DFT results

compound  symmetry  system  theory  result
Pt2Sb  Aea2, no. 41  121Sb Mössbauer spectrum  DFT-r2SCAN  Sb Mössbauer isomer shift with respect to InSb 0.21 mm/s; Sb quadrupole coupling constant -4.18 mm/s; main component Vzz of the EFG tensor at Sb 9.54 ×10²¹ V/m²; asymmetry parameter of the electric field gradient at Sb 0.71
GaCa2SbP  P2_1/m, no. 11  121Sb Mössbauer spectrum  r2SCAN+rVV10  Sb Mössbauer isomer shift with respect to InSb 0.51 mm/s; Sb quadrupole coupling constant 6.40 mm/s; main component Vzz of the EFG tensor at Sb -14.6 ×10²¹ V/m²; asymmetry parameter of the electric field gradient at Sb 0.39
Li2RbSbI6  R-3, no. 148  121Sb Mössbauer spectrum  r2SCAN+rVV10  Sb Mössbauer isomer shift with respect to InSb -8.63 mm/s; Sb quadrupole coupling constant 0.20 mm/s; main component Vzz of the EFG tensor at Sb -0.46 ×10²¹ V/m²; asymmetry parameter of the electric field gradient at Sb 0.00
Bi2SbTe3  P-3m1  121Sb Mössbauer spectrum  r2SCAN+rVV10  Sb Mössbauer isomer shift with respect to InSb -3.02 mm/s; Sb quadrupole coupling constant 2.99 mm/s; main component Vzz of the EFG tensor at Sb -6.81 ×10²¹ V/m²; asymmetry parameter of the electric field gradient at Sb 0.00
GaPd3Sb  P2_1/m, no. 11  121Sb Mössbauer spectrum  DFT-r2SCAN  Sb Mössbauer isomer shift with respect to InSb 0.79 mm/s; Sb quadrupole coupling constant 4.41 mm/s; main component Vzz of the EFG tensor at Sb -10.1 ×10²¹ V/m²; asymmetry parameter of the electric field gradient at Sb 0.90
SrPd2SnSb  P4/nmm  121Sb Mössbauer spectrum  DFT-r2SCAN  Sb Mössbauer isomer shift with respect to InSb 1.32 mm/s; Sb quadrupole coupling constant -1.87 mm/s; main component Vzz of the EFG tensor at Sb 4.27 ×10²¹ V/m²; asymmetry parameter of the electric field gradient at Sb 0.00
La3SnSb2  Immm  121Sb Mössbauer spectrum  r2SCAN+rVV10  Sb Mössbauer isomer shift with respect to InSb 0.90 mm/s; Sb quadrupole coupling constant 0.18 mm/s; main component Vzz of the EFG tensor at Sb -0.41 ×10²¹ V/m²; asymmetry parameter of the electric field gradient at Sb 0.64
Y4SbTe2S  P2/m, no. 10  121Sb Mössbauer spectrum  r2SCAN+rVV10  Sb Mössbauer isomer shift with respect to InSb 1.69 mm/s; Sb quadrupole coupling constant -0.62 mm/s; main component Vzz of the EFG tensor at Sb 1.42 ×10²¹ V/m²; asymmetry parameter of the electric field gradient at Sb 0.67
Ba2MgSbO6  Fm-3m  121Sb Mössbauer spectrum  DFT-r2SCAN  Sb Mössbauer isomer shift with respect to InSb 8.44 mm/s; Sb quadrupole coupling constant 0.00 mm/s
MnAuSb  F-43m  121Sb Mössbauer spectrum  DFT-r2SCAN  Sb Mössbauer isomer shift with respect to InSb -0.62 mm/s; Sb quadrupole coupling constant 0.00 mm/s
filled skutterudite Fe4CaSb12  -  121Sb Mössbauer spectrum  DFT-r2SCAN  Sb Mössbauer isomer shift with respect to InSb -0.67 mm/s; Sb quadrupole coupling constant 7.90 mm/s; main component Vzz of the EFG tensor at Sb -18.0 ×10²¹ V/m²; asymmetry parameter of the electric field gradient at Sb 0.42
BaSbO2I  Cmcm, no. 63  121Sb Mössbauer spectrum  r2SCAN+rVV10  Sb Mössbauer isomer shift with respect to InSb -3.58 mm/s; Sb quadrupole coupling constant 11.42 mm/s; main component Vzz of the EFG tensor at Sb -26.1 ×10²¹ V/m²; asymmetry parameter of the electric field gradient at Sb 0.31
ZrFe4Sb  F-43m  121Sb Mössbauer spectrum  DFT-r2SCAN  Sb Mössbauer isomer shift with respect to InSb 2.42 mm/s; Sb quadrupole coupling constant 0.00 mm/s
TaPbSbO6  P-31c, no. 163  121Sb Mössbauer spectrum  DFT-r2SCAN  Sb Mössbauer isomer shift with respect to InSb 7.97 mm/s; Sb quadrupole coupling constant -0.66 mm/s; main component Vzz of the EFG tensor at Sb 1.51 ×10²¹ V/m²; asymmetry parameter of the electric field gradient at Sb 0.00
Sr2Rb3SbO6  C2/m, no. 12  121Sb Mössbauer spectrum  DFT-r2SCAN  Sb Mössbauer isomer shift with respect to InSb 7.26 mm/s; Sb quadrupole coupling constant -0.65 mm/s; main component Vzz of the EFG tensor at Sb 1.49 ×10²¹ V/m²; asymmetry parameter of the electric field gradient at Sb 0.35
Ag4SbSe4  C2/m, no. 12  121Sb Mössbauer spectrum  r2SCAN+rVV10  Sb Mössbauer isomer shift with respect to InSb -5.51 mm/s; Sb quadrupole coupling constant -1.61 mm/s; main component Vzz of the EFG tensor at Sb 3.67 ×10²¹ V/m²; asymmetry parameter of the electric field gradient at Sb 0.89